According to DFT-r2SCAN, ZrNiP [P-6m2] has a resistivity ρ at 300 K of 43.4 μΩ cm.